HSE predicts that Al5Ga3N8 [C222] (-1.5% uniaxial strain along [100]) (remark: doubtful) has a reciprocal of the direction-averaged inverse hole effective mass of 0.543 m₀.